Computed values

DFT-r2SCAN predicts that an ordered alloy with Ni on 1 of 16 Mo sites in Mo (space group Im-3m) (neutral Mo15Ni cell of symmetry Pm-3m, in tension along [100], other stresses relaxed) (remark: not checked against measurements; earlier instabilities weren't tested) has a tensile σ_ideal (first true-stress peak) of 25.4 GPa, an ε_eng at peak tensile stress of 12.5 % and a relative change in ideal tensile strength (ITS) compared with the undoped material of -19.5 %. DFT-r2SCAN predicts that an O atom (bonded to 3 In and 1 Zn; 2.99 Å from the defect) at an O vacancy (charge +2; the missing O was bonded to 3 In; nearest metals In at 2.3 Å, In at 2.5 Å, In at 3.0 Å, In at 3.6 Å and In at 3.7 Å) in amorphous In-Zn oxide (In:Zn = 5:1) (remark: such values missed their lab check; a learned potential made the glass; includes a lasting rearrangement of the glass; the sign means little, as η is near 1) has a ¹⁷O NMR quadrupolar coupling parameter C_Q of -2.82 MHz and a η (EFG) of 0.99. DD-RSH-CAM gives a lithium-for-germanium substitution in α-quartz germanium dioxide (remark: not converged with the cell's size; the host's gap may be too wide) a transition level ε(+3/+2) measured from the VBM of 3.18 eV and a transition level ε(+3/+2) measured down from the CBM of 5.20 eV. HSE06 on r²SCAN+rVV10 geometries predicts that non-polar orthorhombic (Pbcn) HfO2 with La on 6.25% of the cation sites and H on 3.12% of the anion sites (stress-free, one quasi-random Hf30La2O62H2 cell) (remark: not checked against measurements) has a calculated bandgap energy (counting any defect levels) of 6.20 eV. r²SCAN on HSE06 geometries gives the aluminum-selenium pair (Al_{Si}–Se_{Si}) in diamond cubic silicon (charge 0, spin 1/2, about C3v symmetry, nucleus: Si with 4 Si at 2.36 Å, 3.86 Å from the atom with the most spin, mean of 3 alike) (remark: probably depends on the cell's size) a spin density integrated over the atom's Voronoi cell of 0.009 electrons. optB88-vdW//rev-vdW-DF2 gives dissociation of adsorbed Si2Cl6 into adsorbed SiCl2SiCl3 and adsorbed Cl on Ni-terminated δ-Ni2Si(100), axes ordered b < a < c, at a PF3 precoverage of 1.9 nm⁻² (1.05 nm² of surface per periodic cell) (remark: the same calculation in rev-vdW-DF2 missed its lab check on clean surfaces' barriers) an activation energy from the adsorbed reactant of 0.40 eV. DFT (LDA) gives orthorhombic antipolar ZrO2 (space group No. 61, Pbca) containing gallium on 6.25% of its cation sites and charge-balancing oxygen vacancies on 1.56% of its O sites (lattice-matched to the polar phase's (001) plane under +2% biaxial strain, own minimum-energy orientation, cation disorder from a single Zr30Ga2O63 SQS) (remark: not checked against measurements) a min(apc, bpc, cpc) of 4.896 angstrom, an intermediate pseudocubic lattice constant of 5.107 angstrom and a longest pseudocubic lattice constant of 5.301 angstrom. r²SCAN+rVV10 predicts that ZrCp(NMe2)3 adsorbed on hydroxylated rutile SnO2(110), with 4.7 terminal OH and 4.7 bridging OH per nm² (molecular adsorption, coverage 0.78 nm⁻²) (remark: the gap nearly closes, so it's sensitive to the cell and method; at best metastable, as a reacted form is lower in r2SCAN+rVV10) has a min. d(H···N), H-bond with surface O-H as the donor of 1.99 angstrom, a largest change in d(Zr–C) from the free to the adsorbed molecule of -0.053 angstrom, a largest change in d(Zr–N) from the free to the adsorbed molecule of 0.043 angstrom and a largest change in d(C–N) from the free to the adsorbed molecule of 0.016 angstrom. r²SCAN+rVV10 gives a neutral Bi atom on Sb's site in bare InSb(110) surface (cell cross-section 1.80 nm² parallel to the surface) (remark: this method missed its lab check) a surface segregation energy from the 6th atomic layer, negative if favorable of -0.26 eV, a 6th-to-2nd-layer segregation energy, negative when segregation is favoured of -0.02 eV, a segregation energy from the sixth atomic layer to the third atomic layer, negative if favourable of -0.03 eV and a segregation energy from the sixth to the fourth atomic layer, negative if favourable of 0.00 eV. DFT-r2SCAN predicts that a Si dangling bond (backed by two Si and one O) with added H near the interface of Al2O3/SiO2 on Si(001) (0.6 Å into the Si from interface 1, the upper (001) face of Si against SiO2) (remark: one site in one model; shallow levels aren't counted; a lower structure may be missing) has a stable defect charge state q from VBM to CBM of Si of 0.00 e. ωB97X-D3(BJ) gives the prereaction complex for gas-phase formation of Rh(HCOO)F5 and HF from RhF6 and HCOOH by protonolysis (quartet state) a distance between the H and F atoms that become bonded in the reaction of 1.06 angstrom and a Mayer bond order of the new H–F bond made by the reaction of 0.65. DFT-r2SCAN predicts that an O atom (bonded to 3 In and 1 Ga; 3.20 Å from the defect) at an O vacancy holding two H (charge 0; as two H on metals; the missing O was bonded to 1 In and 2 Ga; nearest metals Ga at 2.0 Å, Ga at 2.2 Å, In at 2.7 Å, In at 3.4 Å and In at 3.6 Å) in amorphous 3:1:1 indium-gallium-zinc oxide (remark: such values missed their lab check; a learned potential made the glass) has a ¹⁷O NMR quadrupolar coupling parameter C_Q of 3.90 MHz and a η (EFG) of 0.41. HSE06 on r²SCAN+rVV10 geometries predicts that polar Pca2₁ Hf0.5Zr0.5O2 containing Be on 3.12% of cation sites together with compensating O-site vacancies on 1.56% of O sites (lattice-matched to the polar phase's (111) plane under 0% biaxial strain, own minimum-energy orientation, cation disorder from a single Zr16Hf15BeO63 SQS) (remark: not checked against measurements) has a calculated bandgap energy (counting any defect levels) of 5.43 eV. r²SCAN+rVV10 on rescaled rev-vdW-DF2 geometries gives Nb in place of one Rh atom 2.2 Å below the Rh(111) surface (remark: the same calculation in rev-vdW-DF2 missed its lab check on pure metals; the slab may have a lower magnetic state) a formation energy of substitutional Nb on the Rh site (referenced to the elemental solids) of -2.59 eV and a segregation energy E_seg with respect to the same type of site at a depth of 4.3 Å (negative if this site is favoured) of -0.60 eV. optB88-vdW//rev-vdW-DF2 predicts that WOF4 adsorbed on Si-terminated tetragonal WSi2(112) precovered with 6.4 Cl per nm² (1.24 nm² cell) (remark: the same calculation in rev-vdW-DF2 missed its lab check on clean surfaces; the surface itself rearranges; the layer has a lower arrangement that the search missed; may include a further rebuilding of the surface) has a chemisorption or physisorption energy (negative if bound) of -0.65 eV. DD-PBE0 on HSE06 geometries gives the indium-niobium pair (In_{Hf}–Nb_{Hf}) in baddeleyite-type hafnium oxide (charge -1, spin 1/2, about C1 symmetry, nucleus: Nb with 7 O at 1.94 to 2.27 Å, part of the defect and with the most spin) (remark: not checked against measurements) a ⁹³Nb quadrupole coupling constant e²Qq/h of 119 MHz. r²SCAN+rVV10 predicts that a lone chromium (Cr) atom on free-standing monolayer h-BN with a six-atom vacancy (one ring) singly H-terminated at each of 6 rim atoms (adatom at its binding site) has a minimum Cr–H distance of 2.34 angstrom. DFT-HSE06 gives a germanium-for-phosphorus substitution in zinc-blende indium phosphide (space group F-43m) (μ_tot(q = 0) = 1 μB, μ_tot(q = -1) = 0 μB) (remark: from an extrapolated curve; such barriers missed their lab check, and real ones can be far lower) a non-radiative electron-capture barrier by Marcus theory, starting from charge state 0 of 1.09 eV, a hole capture barrier Eb (classical, CCD, initial charge state q = -1) of 0.04 eV and a Marcus-theory energy barrier to hole capture, initial charge -1 of 0.01 eV. DFT-r2SCAN gives Pt_Ta in a-TaC (mean across local environments, one per site) (remark: not checked against measurements; a learned potential made the glass; some hops don't start from their lowest state; only 2 sites gave a value; sites were chosen for an easy hop of the host's atom) an E_bind to an adjacent Ta vacancy (> 0 for attraction) of -0.20 eV. DFT-r2SCAN gives an O atom (bonded to 1 In and 2 Ga; 3.80 Å from the defect) at interstitial H (charge +1; as a hydroxyl; nearest metals Ga at 2.5 Å, Ga at 2.6 Å, In at 2.8 Å, Ga at 2.8 Å and Ga at 2.8 Å) in amorphous oxide of In and Ga in the atomic ratio 1:5 (remark: such values missed their lab check; a learned potential made the glass; includes a lasting rearrangement of the glass) a ¹⁷O NMR quadrupolar coupling parameter C_Q of 4.97 MHz and a η (EFG) of 0.70. PBEsol on HSE06 geometries predicts that the sulfur-zirconium pair (S_{O}–Zr_{Si}) in alpha-quartz silica (charge +3, spin 1/2, about C1 symmetry, nucleus: S with 1 O at 1.58 Å and 1 Si at 2.34 Å, part of the defect and with the most spin) (remark: the sign means little, as η is near 1) has a CQ(³³S) of 34.1 MHz. rev-vdW-DF2 predicts that Co on Mo's site beside O on S's site in free-standing monolayer 2H-MoS2 (remark: such values missed their lab check) has a transition level ε(+1/0) measured from the VBM of 0.33 eV, a transition level ε(+1/0) measured down from the CBM of 1.39 eV, a defect level ε(+1/0) with respect to the vacuum level of -5.83 eV, a transition level ε(0/-1) measured from the VBM of 1.36 eV, a transition level ε(0/-1) measured down from the CBM of 0.36 eV and a defect level ε(0/-1) with respect to the vacuum level of -4.80 eV. DD-RSH-CAM predicts that Cr on Al's site in InAl3P4 (space group P-43m) (an ordered alloy) has a shortest Cr–P bond length, q = +1 of 2.37 angstrom, an off-center distance of the Cr dopant, charge state +1 of 0.02 angstrom, a shortest Cr–P bond length, q = 0 of 2.41 angstrom, an off-center distance of the Cr dopant, charge state 0 of 0.03 angstrom, a shortest Cr–P bond length, q = -1 of 2.47 angstrom and an off-center distance of the Cr dopant, charge state -1 of 0.01 angstrom. HSE06 on r²SCAN geometries gives InN (hexagonal, P63mc) with 6.25% Si occupancy on the In site (2.0×10²¹ cm⁻³) (regularly spaced neutral dopants, constrained to the pristine r2SCAN cell, no SO coupling) (remark: not checked against measurements) an EF − E_CBM of the pure host at equal electron concentration with a homogeneous compensating background charge of 2.175 eV.